{"compound": "Mg2Ir3PdSn4", "space_group": "P-4m2", "method": "DFT-r2SCAN", "permittivity at 633 nm (ε1)": -4.9, "permittivity at 633 nm (ε2)": 23}
{"compound": "Cu1 Ga6 Pd5", "space_group": "No. 65", "method": "DFT-r2SCAN", "permittivity at 633 nm (ε1)": -7.9, "permittivity at 633 nm (ε2)": 13}
{"compound": "SrZr3N4", "space_group": "P63/mmc", "method": "DFT-r2SCAN", "permittivity at 633 nm (ε1)": -5.4, "permittivity at 633 nm (ε2)": 1.9}
{"compound": "Mn1 Te2 Ti6", "space_group": "No. 189", "method": "DFT-r2SCAN", "permittivity at 633 nm (ε1)": -1.1, "permittivity at 633 nm (ε2)": 22}
{"compound": "Ga7 Ni2 Sc3", "space_group": "No. 65", "method": "DFT-r2SCAN", "permittivity at 633 nm (ε1)": -2.1, "permittivity at 633 nm (ε2)": 16}
{"compound": "Ca2 Ir3 Si4 Zn1", "space_group": "No. 115", "method": "DFT-r2SCAN", "permittivity at 633 nm (ε1)": -13, "permittivity at 633 nm (ε2)": 13}
{"compound": "Au1 Co1 Pd1", "space_group": "No. 129", "method": "DFT-r2SCAN", "permittivity at 633 nm (ε1)": -13, "permittivity at 633 nm (ε2)": 18}
{"compound": "MgNi10P3", "space_group": "Fm-3m", "method": "DFT-r2SCAN", "permittivity at 633 nm (ε1)": -6.2, "permittivity at 633 nm (ε2)": 18}
{"compound": "Al3 La2 Zn5", "space_group": "No. 72", "method": "DFT-r2SCAN", "permittivity at 633 nm (ε1)": 0.34, "permittivity at 633 nm (ε2)": 22}
{"compound": "Co4 Hf1 In1", "space_group": "No. 216", "method": "DFT-r2SCAN", "permittivity at 633 nm (ε1)": -2.5, "permittivity at 633 nm (ε2)": 30}
{"compound": "MgAg2Ga", "space_group": "Fm-3m", "method": "DFT-r2SCAN", "permittivity at 633 nm (ε1)": 5.5, "permittivity at 633 nm (ε2)": 26}
{"compound": "Bi1 La4 N1 Se2", "space_group": "No. 63", "method": "r2SCAN+rVV10", "permittivity at 633 nm (ε1)": 6.9, "permittivity at 633 nm (ε2)": 5.7}
{"compound": "Ge4 Sn2 V6 Y1", "space_group": "No. 191", "method": "DFT-r2SCAN", "permittivity at 633 nm (ε1)": 3.4, "permittivity at 633 nm (ε2)": 16}
{"compound": "ordered YGe0.5Si0.5", "space_group": "No. 11", "method": "DFT-r2SCAN", "permittivity at 633 nm (ε1)": 6.5, "permittivity at 633 nm (ε2)": 13}
{"compound": "La2Ir", "space_group": "P42/mnm", "method": "DFT-r2SCAN", "permittivity at 633 nm (ε1)": -7.7, "permittivity at 633 nm (ε2)": 13}
{"compound": "Sc4CoAl3", "space_group": "P4/mmm", "method": "DFT-r2SCAN", "permittivity at 633 nm (ε1)": 4.1, "permittivity at 633 nm (ε2)": 23}
{"compound": "Al1 Pt1 Ru1 Zn1", "space_group": "No. 216", "method": "DFT-r2SCAN", "permittivity at 633 nm (ε1)": 0.36, "permittivity at 633 nm (ε2)": 15}
{"compound": "Mo1 Nb1 Ru1", "space_group": "No. 129", "method": "DFT-r2SCAN", "permittivity at 633 nm (ε1)": -0.32, "permittivity at 633 nm (ε2)": 47}
{"compound": "Hf2 N1 Sc2 Sn2", "space_group": "No. 139", "method": "DFT-r2SCAN", "permittivity at 633 nm (ε1)": 6.2, "permittivity at 633 nm (ε2)": 16}
{"compound": "Ni2 Sb1 Sn1", "space_group": "No. 187", "method": "DFT-r2SCAN", "permittivity at 633 nm (ε1)": -2.0, "permittivity at 633 nm (ε2)": 16}
{"compound": "In3 Pd7", "space_group": "No. 12", "method": "DFT-r2SCAN", "permittivity at 633 nm (ε1)": -11, "permittivity at 633 nm (ε2)": 21}
{"compound": "Y3MgRh2", "space_group": "Ibam", "method": "DFT-r2SCAN", "permittivity at 633 nm (ε1)": -4.6, "permittivity at 633 nm (ε2)": 16}
{"compound": "Ag6 La2 Zn1", "space_group": "No. 164", "method": "DFT-r2SCAN", "permittivity at 633 nm (ε1)": -12, "permittivity at 633 nm (ε2)": 12}
{"compound": "Ba2AuZn5", "space_group": "Cmcm", "method": "DFT-r2SCAN", "permittivity at 633 nm (ε1)": -13, "permittivity at 633 nm (ε2)": 15}
{"compound": "Mo6 Ta1 W1", "space_group": "No. 123", "method": "DFT-r2SCAN", "permittivity at 633 nm (ε1)": -1.2, "permittivity at 633 nm (ε2)": 28}
{"compound": "Mg2Rh2AgZn5", "space_group": "P4/mbm", "method": "DFT-r2SCAN", "permittivity at 633 nm (ε1)": -11, "permittivity at 633 nm (ε2)": 15}
{"compound": "CaAuGa3", "space_group": "I4mm", "method": "DFT-r2SCAN", "permittivity at 633 nm (ε1)": -4.7, "permittivity at 633 nm (ε2)": 25}
{"compound": "In6 Rh5", "space_group": "No. 71", "method": "DFT-r2SCAN", "permittivity at 633 nm (ε1)": -2.4, "permittivity at 633 nm (ε2)": 13}
{"compound": "Au6 Mg1 Y5", "space_group": "No. 71", "method": "DFT-r2SCAN", "permittivity at 633 nm (ε1)": -5.1, "permittivity at 633 nm (ε2)": 6.7}
{"compound": "Ni1 Pd1 Pt1 Sn1", "space_group": "No. 129", "method": "DFT-r2SCAN", "permittivity at 633 nm (ε1)": -4.9, "permittivity at 633 nm (ε2)": 17}
{"compound": "Ce2YRu2", "space_group": "C2/c", "method": "DFT-r2SCAN", "permittivity at 633 nm (ε1)": 6.0, "permittivity at 633 nm (ε2)": 23}
{"compound": "V2CSe2", "space_group": "P-3m1", "method": "r2SCAN+rVV10", "permittivity at 633 nm (ε1)": 12, "permittivity at 633 nm (ε2)": 16}